Computed values

1. WMoSi4 in Cmme, -1% biaxial strain in the (010) plane: CHGNet 0.3.0 (machine-learned potential) strain-induced change in total energy 1.331 meV/atom, average in-plane stress (tensile positive) -1.788 GPa
2. orthorhombic tridymite (silicon(IV) oxide) in C222₁, +1.5% uniaxial strain along [100], other dimensions held: PBE+D3(BJ) strain-induced change in total energy 0.382 meV/atom, uniaxial tensile stress (negative in compression) 0.963 GPa
3. Bi₂SbGaTe₆ in Cm, +1.5% biaxial strain in the (100) plane: rev-vdW-DF2 strain-induced change in total energy 2.371 meV/atom, average in-plane stress (tensile positive) 0.781 GPa
4. Mo3WS8 in Imm2, -2% biaxial strain in the (010) plane: r2SCAN+D3(BJ) strain-induced change in total energy 14.16 meV/atom, average in-plane stress (tensile positive) -6.371 GPa
5. BaFCl in P4/nmm, +2.25% biaxial strain in the (001) plane: MACE-MPA-0+D3(BJ) (machine-learned potential) strain-induced change in total energy 4.077 meV/atom, average in-plane stress (tensile positive) 1.172 GPa
6. tetragonal magnesium difluoride, +1% biaxial strain in the (001) plane, other dimensions held: PBEsol strain-induced change in total energy 0.940 meV/atom, average in-plane stress (tensile positive) 2.165 GPa
7. Mo₂HfN₃ in C2/m, -0.8% uniaxial strain along [010]: PET-OMat-S (machine-learned potential) strain-induced change in total energy 0.768 meV/atom, uniaxial tensile stress (negative in compression) -2.793 GPa
8. AuO₂F₆ in P-1, -3% uniaxial strain along [100], other dimensions held: r2SCAN+D3(BJ) strain-induced change in total energy 2.821 meV/atom, uniaxial tensile stress (negative in compression) -1.385 GPa
9. ordered Ge₀.₅Si₀.₅O₂ in I-4, +2.25% biaxial strain in the (001) plane: LDA strain-induced change in total energy 1.602 meV/atom, average in-plane stress (tensile positive) 0.797 GPa
10. PtFeLaGe₂ in I-4m2, +1.5% biaxial strain in the (001) plane: MACE-MPA-0 (machine-learned potential) strain-induced change in total energy 2.879 meV/atom, average in-plane stress (tensile positive) 1.626 GPa
11. NiMgO₂ in R-3m, -1.2% biaxial strain in the (0001) plane: rigid-ion Morse (force field) strain-induced change in total energy 3.173 meV/atom, average in-plane stress (tensile positive) -4.619 GPa
12. HgZn3Se2Te2 in Pmm2, +1% biaxial strain in the (001) plane, other dimensions held: PET-OMat-S (machine-learned potential) strain-induced change in total energy 1.691 meV/atom, average in-plane stress (tensile positive) 0.940 GPa
13. Ru2CoCu in Pmmm, +3% biaxial strain in the (001) plane: MACE-MPA-0 (machine-learned potential) strain-induced change in total energy 22.73 meV/atom, average in-plane stress (tensile positive) 9.075 GPa
14. In4Al2P3Sb3 in Cm, +1.2% uniaxial strain along [100]: PBE strain-induced change in total energy 0.845 meV/atom, uniaxial tensile stress (negative in compression) 0.794 GPa
15. BaYCuCoO5 in P4mm, +2% uniaxial strain along [100]: CHGNet 0.3.0 (machine-learned potential) strain-induced change in total energy 1.496 meV/atom, uniaxial tensile stress (negative in compression) 1.581 GPa
16. Ti₂NbHfSi₄ in Pmmm, -0.75% biaxial strain in the (100) plane: MACE-MPA-0 (machine-learned potential) strain-induced change in total energy 1.068 meV/atom, average in-plane stress (tensile positive) -1.480 GPa